Relaxed structures from a DFT study of Cu on Ga's site next to interstitial Li in GaAs (F-43m)

They can include metastable forms and reference structures, such as a clean host or a free molecule. Learned potentials proposed many of the starting structures, and made any amorphous part.

A periodic cell (As128CuGa127Li, charge -1), relaxed in r2SCAN:
257
Lattice="-11.3357 11.3357 11.3357 11.3357 -11.3357 11.3357 11.3357 11.3357 -11.3357" pbc="T T T"
Ga 11.372 8.529 -8.525
Ga 8.528 11.373 -8.525
As 9.917 9.918 -7.103
Ga 8.509 8.509 -5.68
Ga 14.164 8.476 -5.653
Ga 11.329 11.329 -5.69
Ga 8.476 14.164 -5.653
As 9.92 7.087 -4.257
As 7.086 9.921 -4.257
As 12.753 4.246 -4.248
As 15.591 7.072 -4.24
As 4.246 12.753 -4.248
As 7.072 15.592 -4.24
Ga 17.019 2.819 -2.819
Ga 8.507 5.671 -2.839
Ga 14.172 5.657 -2.826
Ga 5.67 8.508 -2.839
Ga 11.336 8.502 -2.838
Ga 8.502 11.337 -2.838
Ga 5.657 14.172 -2.826
Ga 2.818 17.02 -2.819
As 4.299 4.3 -1.46
As 7.077 1.415 -1.415
As 12.755 1.414 -1.416
As 9.918 4.25 -1.418
As 15.591 4.244 -1.413
As 1.415 7.078 -1.415
As 7.096 7.096 -1.421
As 12.752 7.084 -1.418
As 4.249 9.919 -1.418
As 9.921 9.922 -1.419
As 7.084 12.752 -1.418
As 4.243 15.591 -1.413
Ga 2.87 2.871 -0.138
Ga 11.336 0 0.001
Ga 17.022 0 0
Ga 8.498 2.831 -0.004
Ga 14.173 2.831 0.004
Ga 5.687 5.687 0.004
Ga 11.334 5.668 0.001
Ga 17.001 5.667 0.006
Ga 2.831 8.499 -0.004
Ga 8.508 8.508 0
Ga 14.165 8.503 0.002
Ga 0 11.337 0.001
Ga 5.667 11.335 0.001
Ga 2.83 14.174 0.004
Ga 8.502 14.166 0.002
Ga -0.001 17.023 0
Ga 5.666 17.001 0.006
Li 1.322 1.322 1.323
As 7.077 -1.416 1.416
As 12.755 -1.416 1.415
As 4.215 1.409 1.409
As 9.915 1.415 1.415
As 15.592 1.416 1.416
As 21.298 1.369 1.37
As 1.409 4.216 1.41
As 7.079 4.243 1.416
As 12.752 4.251 1.417
As 18.415 4.25 1.415
As -1.416 7.078 1.416
As 4.243 7.079 1.416
As 9.916 7.084 1.419
As 15.581 7.088 1.418
As 1.414 9.916 1.415
As 7.083 9.917 1.419
As 12.749 9.919 1.42
As 9.919 12.75 1.42
As 4.25 12.753 1.417
As 1.415 15.593 1.416
As 7.087 15.582 1.418
As 4.25 18.416 1.415
As 1.369 21.299 1.37
Ga 17.019 -2.82 2.819
Ga 8.498 -0.005 2.832
Ga 14.173 0.004 2.831
Ga 5.645 2.822 2.823
Ga 11.334 2.831 2.831
Ga 17.002 2.838 2.839
Ga 2.822 5.646 2.823
Ga 8.496 5.662 2.832
Ga 14.164 5.673 2.839
Ga -0.005 8.499 2.832
Ga 5.661 8.497 2.832
Ga 11.331 8.502 2.841
Ga 2.83 11.334 2.831
Ga 8.502 11.332 2.841
Ga 0.003 14.174 2.831
Ga 5.672 14.165 2.839
Ga -2.82 17.02 2.819
Ga 2.838 17.003 2.839
Ga 2.87 -0.138 2.871
Ga -0.139 2.87 2.871
As 12.753 -4.248 4.247
As 15.591 -1.414 4.244
As 1.409 1.409 4.216
As 7.079 1.416 4.243
As 4.246 4.247 4.247
As 9.917 4.245 4.245
As 1.415 7.079 4.243
As 7.08 7.081 4.246
As 4.244 9.918 4.245
As -4.249 12.753 4.247
As -1.414 15.591 4.244
As 4.299 -1.46 4.3
As 9.918 -1.418 4.25
As 12.752 1.417 4.251
As 18.415 1.415 4.25
As -1.46 4.3 4.3
As 15.581 4.253 4.254
As 12.75 7.088 4.257
As -1.419 9.919 4.25
As 9.918 9.918 4.259
As 1.417 12.753 4.251
As 7.087 12.75 4.257
As 4.253 15.581 4.254
As 1.414 18.416 4.25
Ga 2.822 2.822 5.646
Ga 8.507 -2.839 5.671
Ga 14.172 -2.826 5.658
Ga 5.687 0.004 5.688
Ga 11.334 0.001 5.668
Ga 17.001 0.006 5.667
Ga 8.496 2.832 5.662
Ga 14.164 2.838 5.673
Ga 0.003 5.687 5.688
Ga 5.664 5.664 5.664
Ga 11.327 5.665 5.665
Ga 16.991 5.674 5.674
Ga -2.84 8.508 5.671
Ga 2.831 8.497 5.662
Ga 8.495 8.496 5.671
Ga 0 11.335 5.668
Ga 5.664 11.328 5.665
Ga -2.827 14.172 5.658
Ga 2.838 14.165 5.673
Ga 0.006 17.001 5.667
Ga 5.673 16.992 5.674
As 9.92 -4.257 7.087
As 15.591 -4.24 7.073
As 1.415 -1.416 7.078
As 7.096 -1.422 7.097
As 12.752 -1.418 7.084
As -1.416 1.415 7.078
As 4.243 1.416 7.08
As 9.916 1.418 7.084
As 1.415 4.243 7.08
As 7.08 4.246 7.081
As 12.75 4.257 7.088
As -1.422 7.096 7.097
As 4.245 7.081 7.081
As 9.916 7.075 7.076
As 15.577 7.09 7.09
As -4.258 9.921 7.087
As 1.418 9.917 7.084
As 7.075 9.917 7.076
As 12.745 9.922 7.108
As 9.922 12.745 7.108
As -1.419 12.752 7.084
As 4.256 12.75 7.088
As -4.241 15.592 7.073
As 7.089 15.578 7.09
Ga 11.372 -8.526 8.529
Ga 8.509 -5.681 8.51
Ga 14.164 -5.654 8.477
Ga 5.67 -2.839 8.508
Ga 11.336 -2.839 8.503
Ga 2.831 -0.005 8.499
Ga 8.508 0 8.508
Ga 14.165 0.002 8.503
Ga -0.005 2.831 8.499
Ga 5.661 2.832 8.497
Ga 11.331 2.84 8.503
Ga -2.84 5.671 8.508
Ga 2.831 5.662 8.497
Ga 8.495 5.67 8.496
Ga -5.681 8.509 8.51
Ga 0 8.508 8.508
Ga 5.67 8.496 8.496
Ga 11.284 8.521 8.521
Ga -2.839 11.337 8.503
Ga 2.84 11.332 8.503
Ga 8.521 11.285 8.521
Ga -8.526 11.373 8.529
Ga -5.654 14.164 8.477
Ga 0.001 14.166 8.503
As 9.917 -7.103 9.918
As 7.086 -4.257 9.921
As 4.249 -1.418 9.919
As 9.921 -1.42 9.922
As 1.414 1.415 9.916
As 7.083 1.418 9.917
As 12.749 1.42 9.92
As -1.419 4.25 9.919
As 4.244 4.245 9.918
As 9.918 4.258 9.919
As -4.258 7.087 9.921
As 1.418 7.084 9.917
As 7.075 7.075 9.917
As 12.745 7.107 9.922
As -7.104 9.918 9.918
As -1.42 9.922 9.922
As 4.258 9.918 9.919
As 9.941 9.942 9.942
As 7.107 12.745 9.922
Ga 11.329 -5.69 11.33
Ga 8.502 -2.839 11.337
Ga 0 0 11.337
Ga 5.667 0.001 11.335
Ga 2.83 2.831 11.335
Ga 8.502 2.84 11.332
Ga 0 5.668 11.335
Ga 5.664 5.665 11.328
Ga -2.839 8.502 11.337
Ga 2.84 8.502 11.332
Ga 8.521 8.521 11.285
Ga -5.691 11.329 11.33
Cu 11.28 11.281 11.282
Ga 8.528 -8.526 11.373
Ga -8.526 8.529 11.373
As 9.921 7.107 12.746
As 7.107 9.922 12.746
As 7.084 -1.418 12.753
As 4.25 1.417 12.753
As 9.919 1.42 12.75
As 1.417 4.251 12.753
As 7.087 4.257 12.751
As -1.419 7.084 12.753
As 4.256 7.088 12.751
Ga 8.476 -5.654 14.164
Ga 5.657 -2.826 14.173
Ga 2.83 0.004 14.174
Ga 8.502 0.002 14.166
Ga 0.003 2.831 14.174
Ga 5.672 2.838 14.165
Ga -2.827 5.657 14.173
Ga 2.838 5.673 14.165
Ga -5.654 8.476 14.165
Ga 0.001 8.503 14.166
As 7.072 -4.24 15.592
As 4.243 -1.414 15.592
As 1.415 1.416 15.593
As -1.414 4.244 15.592
As 4.253 4.253 15.582
As -4.241 7.072 15.592
As 7.089 7.09 15.578
Ga 2.818 -2.82 17.02
Ga -0.001 0 17.023
Ga 5.666 0.006 17.002
Ga -2.82 2.819 17.02
Ga 2.838 2.838 17.003
Ga 0.006 5.667 17.002
Ga 5.673 5.674 16.992
As 4.25 1.415 18.416
As 1.414 4.25 18.416
As 1.369 1.369 21.299
